- aqueous oxidation of the Si-Si bond of SiH2-SiH2 in the ring SiH2(SiH2)4 (a cluster model of amorphous silicon) by HO2⁻, multistep oxidation in 1 M etchant with 3 extra explicit solvent waters: PBE0-D3(BJ)/SMD//B3LYP-D4 (remark: this method missed its lab check) Gibbs energy of the reactant complex relative to the separated reactants (25 °C) 22.9 kJ/mol, Gibbs energy of the first transition state relative to the separated reactants (Si-O forms, 25 °C) 31.1 kJ/mol, Gibbs energy of the intermediate relative to the separated reactants (adduct, 25 °C) 17.8 kJ/mol, Gibbs energy of the second transition state relative to the separated reactants (Si-O forms, Si-Si breaks, O-O breaks and H transfer, 25 °C) 45.0 kJ/mol, Gibbs energy of the product complex relative to the separated reactants (25 °C) -473.6 kJ/mol
- OH- and H-passivated Si(100)-2×1 (one of each per dimer, OH lining one side of the row and H the other), Br atom (bonded to Hf; one of 4 alike) of intact adsorbed HfBr4, θ = 0.85 nm⁻²: r2SCAN+rVV10 bond length Br-Hf 2.50 Å, height above the adsorbate-free surface's top heavy atom 2.8 Å
- tetragonal (P42/nmc) Hf0.5Zr0.5O2 with Sr on 3.12% of the cation sites and compensating vacancies on 1.56% of the O sites, clamped to the polar phase's (001) plane at -2% biaxial strain, in its own lowest orientation, one quasi-random Zr16Hf15SrO63 cell: r2SCAN+rVV10 density 8.169 g/cm³, effective polar phonon frequency 193 cm-1
- clean tungsten (110) surface, tetrakis(dimethylamido)hafnium adsorbed on a full inhibitor layer of trimethylamine (bound by NMe3 → C3H8N* + ½ H2; 3.4 per nm²), less one molecule per cell,, surface cell area 1.48 nm²: r2SCAN+rVV10 (remark: not checked against measurements) molecular adsorption energy (negative if bound) -0.90 eV
- C49-TiSi2, relaxed using the r2SCAN functional, a the shortest axis and b the longest: hybrid DFT (HSE06) mean Fermi velocity 5.95 ×10⁵ m/s
- dissociation of TiF2(OH)2⁻ into TiF(OH)2 and F⁻ in the gas phase: ωB97M-V//ωB97X-D3(BJ) (remark: not checked against measurements) dissociation energy at 0 K 3.32 eV
- gas-phase EI fragmentation pathway GeCl3I + e⁻ → GeCl3 + I⁺ + 2e⁻: ωB97M-V//ωB97X-D3(BJ) (remark: not checked against measurements) thermochemical threshold energy at 0 K 12.75 eV
- C2H6_ad → C2H5_ad + H_ad on RhSi(011) (MnP-type, Si-terminated, axes b < a < c): RPBE//rev-vdW-DF2 energy of the transition state relative to the gas-phase reactant 1.50 eV